First-principles data

Within B2GP-PLYP-D3(BJ)//ωB97X-D3(BJ), the gas-phase dissociative electron attachment e⁻ + WHF4 → WF4 + H⁻ (remark: not checked against measurements) is found to have a reaction threshold energy from thermochemistry at 0 K of 1.75 eV.

Within transition-state theory on r²SCAN+rVV10, the reaction O-H* + MoCl5 → O-MoCl4* + HCl at a full inhibitor layer of acetic acid (bound by AcOH + OH* → C2H3O2* + H2O; 3.4 per nm²) on a-SiO$_2$ with an OH site density of 4.1 sites/nm² (1.45 nm² cell, gas at 10 Pa) (remark: not checked against measurements; one patch of a glass that a learned potential made; the slab has a lower form; with estimated vibrations) is found to have a log10 of the prefactor of the reaction from the adsorbed state in s⁻¹ at 400 °C of 13.2 and a log10 of the rate constant from the adsorbed state in s⁻¹ at 400 °C of -5.6.

Within r²SCAN+rVV10, monoclinic (P21/c) ZrO2 with Gd on 6.25% of the cation sites and compensating vacancies on 1.56% of the O sites (clamped to the polar phase's (001) plane at +2% biaxial strain, in its own lowest orientation, one quasi-random Zr30Gd2O63 cell) is found to have a ρ of 5.895 g/cc and an ω$_{eff}$ of the polar phonons of 343 cm-1.

H$_3$PO$_4$ attack on a Si(OSiH$_3$)$_2$(OH)-OH cluster representing SiO$_2$ with Si–O bond rupture in aqueous medium (3 further explicit waters, etchant at 1 mol/L, associative path) was studied in LC-ωPBE-D3(BJ)/SMD//B3LYP-D4 (remark: this method missed its lab check; in ωB97M-V/SMD it lies below a neighboring minimum, so is no barrier from that side), where its Gibbs free energy of the second transition state (H transfer) relative to the separated reactants at 25 °C equals 50.9 kJ mol⁻¹.

Within r²SCAN molecular dynamics, one impact of a neutral 35 eV Ar atom on clean Cu(111) surface (incident along the normal, on a line that passes 0.71 Å from Cu at the top and 1.90 Å from Cu at the top, slab at 0 K, depths below the host's highest atom, negative above it) (remark: one trajectory, not a mean) is found to have an E$_{kin}$,proj(t = 29.8 fs) of 8.32 eV, an E$_{kin}$,proj(t = 43 fs) of 3.63 eV, an E$_{kin}$,proj(t = 69 fs) of 5.60 eV, an E$_{kin}$,proj(t = 81.4 fs) of 5.81 eV, an E$_{kin}$,proj(t = 93.6 fs) of 5.86 eV and an E$_{kin}$,proj(t = 118 fs) of 5.86 eV.

monoclinic (P21/c) ZrO2 with La on 3.12% of the cation sites, Y on 3.12% of the cation sites and compensating vacancies on 1.56% of the O sites (stress-free, one quasi-random Zr30LaYO63 cell) was studied in r²SCAN+rVV10 (remark: not checked against measurements), where its average ion-clamped dielectric constant ε$_∞$ equals 4.84.

Within PBEsol on HSE06 geometries, substitutional chlorine in silicon (charge +2, spin 1/2, about C2v symmetry, nucleus: Si with 4 Si at 2.35 to 2.36 Å, 5.68 Å from the atom with the most spin, mean of 2 alike) (remark: another electronic state than HSE06's) is found to have a Voronoi spin population of the atom of 0.004 electrons.

Within RPA+rSE@PBEsol//r²SCAN+rVV10, aniline adsorbed on amorphous Si3N4 with 4.3 NH2 and 4.3 NH per nm² (coverage 0.86 per nm², intact) (remark: not checked against measurements; one small patch, and a learned potential made the glass; the surface is metastable, as it has a lower form) is found to have an adsorption energy, negative when adsorption is favourable of -0.84 eV.

Within HISS, a Si dangling bond (backed by three Si, a model of the Pb1 centre) with added CH3 near the interface of Si(001)/SiO$_2$ interface (0.7 Å into the Si from interface 2) (remark: one site in one model; shallow levels aren't counted; a lower structure may be missing) is found to have a stable charge q for E$_V$ ≤ E$_F$ ≤ E$_C$ of Si of 0.00 e.

Ga on Mo's site at the stacking fault on (110) in molybdenum disilicide (I4/mmm, no. 139) (with a shift of 1/4[1-11]) was studied in r2SCAN (remark: not checked against measurements), where its E$_{seg}$ at the site nearest the fault plane, negative for binding equals 0.087 eV and its minimum segregation energy among sites near the fault, negative if attractive equals -0.205 eV.

An O atom (neighbours Ga at 1.85 Å (which has 4 O), Ga at 1.85 Å (4 O), Ga at 2.02 Å (5 O)) in amorphous Ga2O3 (defect-free, quenched sample 2, 1 eV broadening, energy scale calibrated to ZnO's measured peak) was studied in r²SCAN with a full core hole (remark: not checked against measurements; a learned potential made the glass), where its O K-edge XAS peak cross-section (1st of 2 peaks) equals 1.41 Mb and its oxygen K-edge photoabsorption cross section at peak 2 of 2 equals 0.68 Mb.

polar orthorhombic (Pca21) ZrO2 with La on 6.25% of the cation sites and compensating vacancies on 1.56% of the O sites (stress-free, one quasi-random Zr30La2O63 cell, uniform polarization reversal with the polar and spacer layers swapping roles) was studied in PBEsol (remark: the same calculation in r2SCAN+rVV10 missed its lab check; real films switch at far lower fields), where its intrinsic coercive field from the maximum slope of the switching path, forward equals 7.8 MV/cm and its intrinsic coercive field from the maximum slope of the switching path, backward equals 2.6 MV/cm.